TaVMoCu [F-43m] by vdW-DF2 => DOS near EF (about ±0.2 eV) 1.134 states/eV per atom, mean Fermi velocity ⟨vF⟩ 2.484 10⁵ m/s, DOS spin polarization near EF -2.33 %, largest local spin magnetic moment μ_spin 0.475 μB
WC-type NbN, +3% shear strain between [11-20] and [1-100] by PBEsol => DOS near EF (about ±0.2 eV) 0.116 states/eV per atom, direction-averaged resistivity scaling figure of merit (ρ0λ) 58.76 10⁻¹⁶ Ω m², total energy per atom referenced to zero strain 5.658 meV per atom, shear stress σs 5.717 GPa
VAu2 [I4/mmm] by WC (remark: not the ground state) => DOS near EF (about ±0.2 eV) 1.217 states/eV per atom, mean Fermi velocity ⟨vF⟩ 2.009 10⁵ m/s, DOS spin polarization near EF 73.59 %, largest local spin magnetic moment μ_spin 1.692 μB
NiPt5Fe2 [I4/mmm], -2.4% biaxial strain in the (001) plane by r²SCAN => DOS near EF (about ±0.2 eV) 0.668 states/eV per atom, DOS spin polarization near EF -39.80 %, largest local spin magnetic moment μ_spin 3.504 μB, total energy per atom referenced to zero strain 17.10 meV per atom, average in-plane stress (tensile positive) -8.497 GPa
Sc2As [P-62m] by BEEF-vdW (remark: doubtful: the average over energy may be far from the value at the Fermi level itself, and can even change the other way) => DOS near EF (about ±0.2 eV) 1.243 states/eV per atom
SiGe [R3] by SCAN => DOS near EF (about ±0.2 eV) 0.074 states/eV per atom
Ti4PtZn [Cmmm], on the lattice of Hf4PtZn by WC => DOS near EF (about ±0.2 eV) 1.000 states/eV per atom
Mg3Y2Hf [P4/mmm] by r²SCAN => DOS near EF (about ±0.2 eV) 0.890 states/eV per atom, Voigt–Reuss–Hill shear modulus 29.73 GPa, Hill Young's modulus EH 74.94 GPa, elastic constant C11 70.94 GPa, elastic constant C12 40.35 GPa, elastic constant C13 45.70 GPa
HfZrMo4 [F-43m] by r²SCAN => DOS near EF (about ±0.2 eV) 0.502 states/eV per atom
YSi2 [I4/mmm] by LDA => DOS near EF (about ±0.2 eV) 0.390 states/eV per atom, mean Fermi velocity ⟨vF⟩ 7.246 10⁵ m/s
Cu2SnTe3 [Imm2] by SCAN => DOS near EF (about ±0.2 eV) 0.108 states/eV per atom
Pb2CrO4 [I4/mmm] by MVS => DOS near EF (about ±0.2 eV) 0.362 states/eV per atom, DOS spin polarization near EF 96.92 %, largest local spin magnetic moment μ_spin 2.252 μB
AlPt5P [P4/mmm] by vdW-DF-C09 => DOS near EF (about ±0.2 eV) 0.141 states/eV per atom
NaO3 [P21], -0.5% uniaxial strain along [001] by LDA => DOS near EF (about ±0.2 eV) 1.135 states/eV per atom
Mo3Co [Pm-3n], on the lattice of Mo3Al by LDA+SOC => DOS near EF (about ±0.2 eV) 1.321 states/eV per atom, largest local spin magnetic moment μ_spin 0.864 μB, magnitude of the largest atomic orbital magnetic moment 0.075 μB
MoIrPt [I4mm] by HSE06 => DOS near EF (about ±0.2 eV) 0.546 states/eV per atom, mean Fermi velocity ⟨vF⟩ 6.532 10⁵ m/s